DFT results

Formula; Symmetry; Case; Functional; Remark; Result
clean C54-TiSi2(001) relative to a-SiO2 with a surface coverage of 4.1 OH nm⁻²; -; "initial uptake of MoCl5 after the inhibitor aniline (100 Pa; a layer with a one-molecule gap in each cell wherever it stays), 10 Pa precursor partial pressure"; transition-state theory on rev-vdW-DF2//r2SCAN+rVV10 (no better than guessing on published processes); "this method missed its lab check on sticking probabilities; first steps on ideal surfaces, not a film's selectivity; one patch of a glass that a learned potential made; the limits are for a further step that takes 1 s or no time; the slab has a lower form; this approach missed its lab check on selectivity; uptake on SiO2 may be too low; uptake on TiSi2(001) is rough"; "lower limit of log10 of the uptake rate on TiSi2(001) over that on SiO2 at 400 °C 0.7; lower limit of log10 of the uptake rate on TiSi2(001) over that on SiO2 at 550 °C -1.8; upper limit of log10 of the uptake rate on TiSi2(001) over that on SiO2 at 400 °C 2.5; upper limit of log10 of the uptake rate on TiSi2(001) over that on SiO2 at 550 °C 2.8"
reaction Rh(acac)3* → Rh(CH3C(O)CHC(CH2)O)(acac)2* + H* on Rh(111) precovered with 0.6 acac per nm²; -; 1.57 nm² cell, acac: acetylacetonate; harmonic transition-state theory on rev-vdW-DF2; "this method missed its lab check on clean surfaces' barriers; any barrier to entering the layer is left out; may be too fast, as any rise to the separated fragments isn't counted"; log10 γ (reaction probability per gas-phase collision with the surface, no blocking by the layer, 300 °C) 0.0
α-aluminum oxide; R-3c; vacant Al site, charge +2, spin 3/2, about C1 symmetry, nucleus: O with 4 Al at 1.88 to 2.04 Å, 5.12 Å from the atom with the most spin; DFT-HSE06; "a lower, rearranged state exists; the state is in doubt"; "¹⁷O A-tensor eigenvalue of smallest magnitude 0.86 MHz; oxygen-17 hyperfine interaction tensor eigenvalue with the middle absolute value 0.91 MHz; ¹⁷O A-tensor eigenvalue of largest magnitude -30.4 MHz; A_iso^core(¹⁷O) 8.68 MHz"
reaction MoCp(CO)2(NO)* + O* → Mo(cyclo[CCHCHCHCH])(CO)2(NO)* + OH* on Mo(110); -; -; r2SCAN+rVV10//rev-vdW-DF2; "this method puts whole depositions too far uphill; a ligand is bound by another atom than usual"; reaction energy relative to isolated adsorbed species, without coadsorbate interactions 0.81 eV
non-crystalline Si3N4 with 4.3 surface NH2 and 4.3 surface NH per square nanometer; -; reaction N-H* + BuCHCH2 → N-(BuCHCH2·H)* (BuCHCH2 = 1-hexene), in-plane cell area 1.16 nm², pressure of the gas 10 Pa; transition-state theory on ωB97M-V//r2SCAN+rVV10; "r2SCAN+rVV10 missed its lab check on sticking probabilities; its edge-sharing tetrahedra may be unusually reactive; one patch of a glass that a learned potential made; the slab has a lower form"; "k_B T² d ln k/dT for the reaction from the adsorbed state at 250 °C 2.32 eV; log10 of the surface reaction rate constant relative to the adsorbed state, k in s⁻¹, T = 250 °C -12.0; log10(k_rev/s⁻¹) at 250 °C -13.0; log10 γ (γ = reaction probability per collision) at 250 °C -22.8"
bare Ru(0001) slab; -; bis(cyclopentadienyl)dihydridomolybdenum adsorbed, 1.01 nm² supercell; r2SCAN+rVV10; "crowded by its periodic images; the adsorbed molecule has a nearly broken bond"; "shift in the slab cell's dipole moment caused by adsorption (positive end towards vacuum counted as positive) 0.88 e Å; Φ(with adsorbate) − Φ(without adsorbate) -1.61 eV; zero-point vibrational energy correction to E_ads -0.17 eV; ΔS_ads^harm at 250 °C, 1 bar -194 J/(mol K)"
quartz (silica); P3_221; P-on-O substitution, most stable configuration of each charge state; DFT-r2SCAN; not checked against measurements; "algebraically smallest eigenvalue of P_ij, the elastic dipole tensor, in the -1 charge state with E_F at the valence-band edge (positive if the crystal expands) 2.5 eV; middle principal elastic dipole moment at charge -1, Fermi level at VBM (sign convention: positive expands the crystal) 5.5 eV; largest principal elastic dipole component, q = -1, Fermi level referenced to and set at the VBM (positive sign for lattice dilation) 12.5 eV"
aminated monoclinic HfO2(001), with 3.8 bridging NH2 and 3.8 bridging OH per nm²; -; band of the symmetric N-H stretch of NH2 bonded to two Hf (4 modes per cell), cell area 1.1 nm²; DFT-PBEsol; not checked against measurements; integrated IR absorption intensity per cell, polarised along the surface normal 6.9 km/mol
amorphous InGaZnO_x (In/Ga/Zn molar ratio 4/1/1); -; "In atom (with a share of the trapped electrons; neighbours O at 2.15, 2.16, 2.30, 2.37 and 2.48 Å; nearest metal In at 2.82 Å; 2.36 Å from the defect) at interstitial H (charge -1; as a hydroxyl; nearest metals In at 2.4 Å, Zn at 2.5 Å, In at 2.5 Å, In at 2.8 Å and In at 2.9 Å)"; HSE06 on r2SCAN geometries; "such values missed their lab check, which had only other elements; a learned potential made the glass; metals trap two of the electrons, and in HSE06 such forms are almost never as stable as charge +1; includes a lasting rearrangement of the glass"; "¹¹⁵In NMR quadrupolar coupling parameter C_Q -296 MHz; quadrupole asymmetry parameter η 0.68"
Br loss from GeClBr2⁺ to give GeClBr⁺ in the gas phase; -; -; ωB97M-V//ωB97X-D3(BJ); not checked against measurements; E_diss at 0 K 2.94 eV
first intermediate in H2SO4-induced Si–O bond rupture in water for a Si(OH)F2–OSiH3 cluster representing SiO2; -; "3 further explicit waters, etchant at 1 mol/L, its parts already together, associative path; at this point: adduct"; ωB97M-V/SMD//B3LYP-D4; -; "Wiberg bond index (WBI) for the Si-O bond to the departing group 0.71; IAO atomic charge at the Si centre 1.99 e; intrinsic atomic orbital (IAO) charge of the departing oxygen -1.02 e"
w-aluminum nitride; -; H at an interstitial site, q = +1; DFT-r2SCAN; rough, as an atom is too loosely held to be harmonic; "bond-stretching force constant k between H and its nearest N neighbor 40.2 eV/Å²; bond-stretching force constant k between H and its nearest Al neighbor 1.7 eV/Å²; radial force constant k_r between H and each of the 2nd to 4th closest neighbouring Al atoms 1.4 eV/Å²"
HF-induced splitting of the Si–N bond in a water-solvated silicon nitride cluster (Si(NH2)2F-NHSiH3); -; 3 added explicit waters, c(etchant) = 1 mol/L, along the associative path; ωB97M-V/SMD//B3LYP-D4; "this method missed its lab check; probably overstates the barrier, as another protonated group would leave first; another path, with a much lower barrier, may be taken instead; ωB97M-V's Si-N barriers are far below those from measured etch rates"; "gas-phase electronic term ΔE‡_gas of the Gibbs energy of activation at 25 °C 55.7 kJ mol⁻¹; solvation contribution to the Gibbs free energy of activation (implicit solvent, 25 °C) 3.2 kJ mol⁻¹; contribution of the zero-point energy change to the free energy of activation at 25 °C -9.1 kJ mol⁻¹; thermal enthalpy correction to ΔG‡ (excluding ZPE) at 25 °C -5.0 kJ mol⁻¹; -TΔS term in the Gibbs free energy barrier at 25 °C 10.9 kJ mol⁻¹"
a-InGaZnO4 model prepared by cooling at 270 K/ps; -; "Zn atom (neighbours O at 1.93, 1.94, 1.98 and 2.02 Å; nearest metal In at 2.93 Å; 3.76 Å from the defect) at an O vacancy (charge +2; the missing O was bonded to 2 In and 2 Zn; nearest metals Zn at 1.6 Å, Zn at 1.9 Å, In at 2.5 Å, In at 2.6 Å and Ga at 3.0 Å)"; DFT-r2SCAN; "not checked against measurements; a learned potential made the glass; includes a lasting rearrangement of the glass; without the cell's charged background, about 0.2 eV higher per unit of positive charge; with the core hole its sign may differ"; "initial-state Zn 1s core-level binding energy shift relative to the Zn average in the defect-free film -0.36 eV; defect-induced initial-state shift in the Zn 1s binding energy of the same atom -0.45 eV"
zinc-blende Ge0.5Si0.5; -; P-on-Si substitution, best-case growth conditions for incorporation, μ_P = -0.36 eV and μ_Si = 0 eV with the elemental standard states as zero; r2SCAN with HSE06 band edges; not checked against measurements; "energy of formation for net charge +1 with the electron chemical potential at the VBM 0.12 eV; energy of defect formation with the Fermi level at the gap centre 0.67 eV"
bare (111) surface of Cu2O; -; ordered monolayer of the carboxylic acid C12H24O3 (R-COOH → RCOO* + H*, R = 11-hydroxyundecyl, H* on a surface anion), 4.84 molecules/nm², 3 per cell; r2SCAN+rVV10 on rev-vdW-DF2 geometries; "not checked against measurements; a non-stoichiometric surface may be more stable; not every molecule is bonded to the surface; protons moved, so the layer isn't quite the equation's product; includes a rearrangement of the surface"; monolayer formation energy per molecule from the uncoated substrate and the vapor (negative values favorable) -2.37 eV
rock-salt magnesium oxide; -; Ge-on-Mg substitution, with 1 × 10²⁰ cm⁻³ of charge-neutral defects; r2SCAN + T-matrix and Boltzmann transport; this method missed its lab check; "κ_L (300 K, defect mass perturbation only) 45.3 W/(m K); κ_lat at 300 K with the defect modeled as a pure force-constant perturbation 45.5 W/(m K)"
Ge_Nb in NbSi2(10-12) (Si-terminated, site depth 4.1 Å); -; -; r2SCAN+rVV10 on rescaled rev-vdW-DF2 geometries; the same calculation in rev-vdW-DF2 missed its lab check on pure metals; substitution energy of Ge for Nb relative to bulk Ge and bulk Nb 4.78 eV
polar orthorhombic Pca2_1 phase of HfO2 with 12.5% of its cations replaced by La clustered on neighbouring sites and 3.12% of its O sites vacant for charge compensation; -; mechanically free, Hf28La4O62 cell, monodomain, long axis as 1, polarization as 3, sign of P taken from the fluorite reference; DFT-PBEsol; "not checked against measurements; the polar phase is strongly distorted; functionals disagree widely"; d33,f of a substrate-clamped film along the c axis -2.00 pm/V
gas-phase EI fragmentation pathway Ti(NH2)3 + e⁻ → [Ti(NH2)2]⁺ + NH2 + 2e⁻; -; -; CCSD(T)//ωB97X-D3(BJ); not checked against measurements; thermodynamic threshold (T = 0 K) 10.64 eV
rutile tin dioxide; -; vacant Sn site, most stable configuration of each charge state; DFT-r2SCAN; "the same atoms are lower as another defect; a doubtful state; the spin is unsure; not checked against measurements"; "lowest eigenvalue of the elastic dipole tensor in charge state 0 (positive for lattice expansion) -5.3 eV; median of the three elastic dipole tensor eigenvalues for the defect with charge 0 (positive when the crystal tends to expand) 4.6 eV; P_1 in the 0 charge state (elastic dipole principal values ordered P_1 ≥ P_2 ≥ P_3, positive for dilatation of the crystal) 18.7 eV"
cubic rhodium aluminide; Pm-3m; vacant Rh site; r2SCAN + dilute-defect thermodynamics; this method missed its lab check on diffusion in compounds; "effective formation energy at 300 °C in the stoichiometric crystal 0.84 eV; apparent activation energy of defect formation at 300 °C for a 0.2 at.% Al excess 0.00 eV; apparent activation energy of defect formation at 300 °C for a 0.2 at.% Rh excess 1.69 eV"
Si vacancy near the interface of coherently strained Si0.5Ge0.5 on a Si(001) substrate; -; Si side of interface 1, 3.4 Å in, site bound to 4 Si; DFT-HSE06; "one site in one model; the defect moves or rebonds away from this site; this method missed its lab check"; "ε(0/-1) − E_VBM, Si0.5Ge0.5 0.23 eV; depth of the (0/-1) level below the Si0.5Ge0.5 conduction band minimum 0.51 eV; thermodynamic charge-state transition energy (0/-1) from the top of the silicon valence band 0.74 eV; depth of the (0/-1) transition level below the Si conduction band edge 0.39 eV; ε(-1/-2) − E_VBM, Si0.5Ge0.5 0.34 eV; depth of the (-1/-2) level below the Si0.5Ge0.5 conduction band minimum 0.40 eV"
aqueous equilibrium [Hf(H2O)8]⁴⁺ + Cl⁻ ⇌ [HfCl(H2O)7]³⁺ + H2O; -; -; r2SCAN-D4/SMD//B3LYP-D4 with no outer waters; "the same calculation in ωB97M-V/SMD missed its lab check; the method's mean absolute error on like measurements is 8.8 log units"; base-10 logarithm of the binding constant K at 25 °C 8.8
gaseous InH(OH)⁺; -; singlet, cation of: hydrido(hydroxo)indium; ωB97X-D3(BJ); -; "ω_harm (mode 1 of 6, numbered by increasing wavenumber) 470 cm-1; ω_harm (mode 2 of 6, numbered by increasing wavenumber) 483 cm-1; ω_harm (mode 3 of 6, numbered by increasing wavenumber) 703 cm-1; ω_harm (mode 4 of 6, numbered by increasing wavenumber) 807 cm-1; ω_harm (mode 5 of 6, numbered by increasing wavenumber) 2095 cm-1; ω_harm (mode 6 of 6, numbered by increasing wavenumber) 3850 cm-1"
[YF3(OH)(H2O)4]− in water; -; eight-coordinate dodecahedral, singlet spin state; ωB97M-V/SMD//B3LYP-D4 with 12 explicit outer waters; -; total IAO charge of the explicit outer hydration shell -0.40 e
gas-phase reaction WCl5(OMe) → WCl5 + OMe; -; -; CCSD(T)//PBE0-D3(BJ); "not checked against measurements; spin-orbit coupling is treated only roughly"; bond dissociation energy at 298 K (as an enthalpy) 276.4 kJ mol⁻¹
gas-phase reaction Hf(CH3O)(MeCp)2(CH3) + C6H5OH → Hf(OC6H5)(CH3O)(MeCp)2 + CH4; -; "second reactant: a molecular model of a phenolic hydroxyl; surface modeled: an oxidised carbon mask, or a resist"; ωB97X-D3(BJ); -; "entropy of reaction at 298 K and 1 bar -43.4 J/(mol K); ZPE contribution to the enthalpy of reaction -2.9 kJ mol⁻¹"
hexagonal tantalum disilicide; P6_222; Zr_Ta at the (0001) stacking fault, displacement vector 1/6[2-1-10]; DFT-r2SCAN; not checked against measurements; "E_seg at the site nearest the fault plane, negative for binding -0.022 eV; Δγ per 1% of sites (dilute random solution estimate) 2.8 mJ/m²"
HfF4 (bulk); C2/c; etch reaction HfF4(s) + CF3COOH(g) → HfF3(CF3COO)(g) + HF(g); ωB97M-V//r2SCAN+rVV10; only r2SCAN+rVV10 has a lab check's verdict; ΔE_overall per atom removed 3.00 eV
gaseous carbonyl fluoride (COF2); -; O atom (bonded to C), molecule in isolation; HSE06 ΔSCF on r2SCAN+rVV10 geometries; -; "oxygen 1s ionisation energy referred to the vacuum level and calibrated against one measured line 540.65 eV; O 1s CLS relative to O coordinated to 2 H in an isolated H2O molecule 0.75 eV"
ferroelectric orthorhombic zirconium dioxide; -; N-on-O substitution, 4a site, nearest neighbours 3 Zr + 1 O, d_avg = 2.23 Å; G₀W₀@r2SCAN + r2SCAN relaxation energies; "the host's gap may be too narrow; not converged with the cell's size; not checked against measurements"; "E(+3/+4) - E_VBM 0.79 eV; E(+2/+3) - E_VBM 1.74 eV; E(0/+2) - E_VBM 1.85 eV; E(-1/0) - E_VBM 2.18 eV"